Computed values

Calculations on an O atom (bonded to 2 In, 1 Ga and 1 Zn at 1.85 to 2.26 Å) in In-Ga-Zn oxide (amorphous, 3:2:1 metal atomic ratio) (pristine structure from quench run 4) with LAK on r2SCAN geometries (remark: such values missed their lab check; a learned potential made the glass) yield a ¹⁷O quadrupolar coupling constant C_Q of -2.70 MHz.
Calculations on Rh-doped stepped Mo(321) (one substitutional dopant in the top plane) with r2SCAN+rVV10 on rescaled rev-vdW-DF2 geometries (remark: the same calculation in rev-vdW-DF2 missed its lab check on pure metals) yield an energy to replace one molybdenum atom with rhodium using the elemental solids as reservoirs of -0.72 eV and a segregation energy relative to the equivalent site 4.0 Å below the surface (negative if this site is favored) of -1.25 eV.
Calculations on an isolated [110] wire in vacuum, 0.87 nm in diameter, of Mo₃Si (Pm3̄n) (longitudinal transport at 300 K, one 28-atom Mo₂₁Si₇ unit per period) with PBEsol on rescaled r2SCAN geometries (remark: not checked against measurements) yield a ballistic Landauer conductance of 2.82 G₀, a ballistic conductance per unit cross-sectional area of 0.374 ×10¹⁵ S/m², a per-area ballistic conductance ratio (G/A)/(G/A)_bulk of 0.486 and a conductivity normalised by its bulk value at the same constant τ of 0.228.
With HSE06 hybrid DFT, we obtain for interstitial Fe in luzonite Ga3AlAs4 (P-43m) (an ordered alloy) (remark: a lower state may be missing; a charge may not be stable; this method missed its lab check) a maximum stable charge state of 2 e.
With HSE06 hybrid DFT, we obtain for a Si atom (bonded to 3 O at 1.62 to 1.65 Å and 1 Si at 2.42 Å; 1.6 Å from the defect's centre; 2.6 Å into the amorphous SiO2 from the Si/SiO2 interface at the channel's lower face) at an O vacancy (charge 0; 2.3 Å into the amorphous SiO2 from the SiO2/Hf0.5Zr0.5O2 interface nearest the channel's lower face) in a stack of Hf₀.₅Zr₀.₅O₂/SiO₂ on a (001)-oriented silicon substrate (remark: one small model of the interface; includes a wider rearrangement of the stack) a silicon partial atomic charge (IAO scheme, ground state) of 1.36 e.
Calculations on wurtzite ZnO with Be on 25% of the cation sites ((0001) film at +3% biaxial strain, one quasi-random Zn36Be12O48 cell, lowest unconstrained path found for polarization reversal in 48 formula units) with DFT-LDA (remark: not checked against measurements) yield an activation barrier for ferroelectric switching of 48.3 meV per formula unit.
With r2SCAN+rVV10, we obtain for the etch step (*Ge)2(*GeCl)SiCl + Cl(g) → (*Ge)2SiCl2 + *GeCl• (Cl• breaking the Si-Ge dimer bond, from the Si side) on Si₀.₅Ge₀.₅(100) 2×1 with a single Cl bonded to each dimer atom (initial bond lengths at one Si site: Si–Cl 2.04 Å, Si–Ge 2.38, 2.39, 2.46 Å, cell area 1.22 nm²) (remark: one random arrangement of the alloy; without the halogen atom's spin-orbit coupling) a ΔZPE_ads (before reaction) of 0.01 eV and a ZPVE correction to ΔE_rxn (product relative to separated reactants) of 0.03 eV.
With B3LYP-D4/C-PCM, we obtain for the aqueous cleavage of the Si-O bond of Si(OH)2-O in the ring Si(OH)2O(SiH2O)2 (a cluster model of strained SiO2) by H2PO4⁻ (3 further explicit waters, etchant at 1 mol/L, associative path) (remark: this method missed its lab check) a Gibbs free energy at 25 °C of the upper point relative to the lower point (points taken from the ωB97M-V barrier) of 53.0 kJ/mol.
Calculations on interstitial O near the interface of amorphous Al2O3 on amorphous InGa3Zn2O8 (2.2 Å into the amorphous InGa3Zn2O8 from interface 1, bonded to 1 Al + 1 In + 1 Zn at charge +2, bonded to 2 Al + 1 Ga + 1 Zn at charge -2) with HISS (remark: one site in one model; includes a wider rearrangement of the stack; the defect moves or rebonds away from this site; not converged with the cell's size; the same calculation in HSE06 missed its lab check) yield a Fermi level above the amorphous InGa₃Zn₂O₈ VBM at which charge states +2 and 0 have equal formation energy of 1.76 eV.
With HSE06+D3(BJ), we obtain for the O interstitial near the amorphous Al₂O₃/monolayer MoS₂ interface (at a depth of 5.5 Å in amorphous Al₂O₃ from interface 1, bonded to 2 Al + 1 O for q = +1 and to 3 Al for q = -2) (remark: one site in one model; a metastable level; its depth differs with its charge; this method missed its lab check; includes rebonding) a mass-weighted displacement ΔQ between charge states 0 and -1 of 16.7 amu^½ Å.
With rev-vdW-DF2//r2SCAN+rVV10, we obtain for the reaction Hf(CH3COO)2* + Cl* + CH3COOH(g) → Hf(CH3COO)3* + HCl(g) at a top Hf atom (originally bonded to 4 O and 3 Cl) on chlorinated (1̄11) facet of m-HfO₂ carrying 9.2 Cl per square nanometre (surface unit cell of 1.31 nm²) (remark: not checked against measurements; includes the strain of a crowded layer; may include a rearrangement of the surface) a reaction energy for uptake of the ligand of -0.70 eV.
With transition-state theory on r2SCAN+rVV10, we obtain for the reaction PH* → P* + H* (decomposition of an adsorbed fragment; the group's H moves to a surface Ge atom that is two bonds from its site) bridging the two atoms of one dimer (Ge and Ge) on otherwise bare Ge(001)-(2×1) (surface cell area 2.56 nm²) (remark: this method missed its lab check on barriers; other bonds change too; the surface rearranged as it relaxed) a log10[k(300 °C)/s⁻¹] of 2.7, a log10[k(400 °C)/s⁻¹] of 4.3 and a log10[k(500 °C)/s⁻¹] of 5.4.
With HSE06 hybrid DFT, we obtain for an iridium substitutional on zirconium (Ir_Zr) in baddeleyite (ZrO₂) (charge -2, spin 1/2, about C1 symmetry, nucleus: Zr with 7 O at 2.05 to 2.22 Å, 3.58 Å from the atom with the most spin) (remark: hardly checked against measurements for such a metal; this charge is never the stable one; the isotropic part lacks core polarization) a ⁹¹Zr anisotropic hyperfine coupling constant b (A∥ = a + 2b) of -0.80 MHz.
Calculations on Rh on C's site in Si2CN4 (Aea2) with HSE06 hybrid DFT yield a no-phonon line energy for hole trapping by the defect in charge state -1 of 2.90 eV, a lattice relaxation energy for hole capture by the -1 charge state of 1.21 eV, a mean phonon energy ħω for hole capture at q = -1 of 76 meV, a lower bound on the Huang–Rhys factor S for hole capture in charge state -1 of 16.0, a classical barrier ΔE_b for non-radiative hole capture in the -1 charge state of 0.59 eV and an emission maximum assuming radiative hole capture by a center of charge -1 of 1.69 eV.
With r2SCAN-D4/SMD//B3LYP-D4 with 12 explicit outer waters, we obtain for the aqueous equilibrium [Rh(H2O)6]³⁺ + C3H4N2 ⇌ [Rh(C3H4N2)(H2O)5]³⁺ + H2O (ligand, in any protonation state: imidazole) (remark: the same calculation in ωB97M-V/SMD missed its lab check; the method's mean absolute error on like measurements is 2.9 log units) a common logarithm of the equilibrium binding constant at 25 °C of 12.1.
With HSE06 hybrid DFT, we obtain for interstitial W in alpha-Al2O3 (R-3c) (net spin 2 μB at charge +2 and 1 μB at charge +1) (remark: such barriers missed their lab check, and real ones can be far lower) a Marcus activation energy for electron capture by the defect in charge state +2 of 0.55 eV.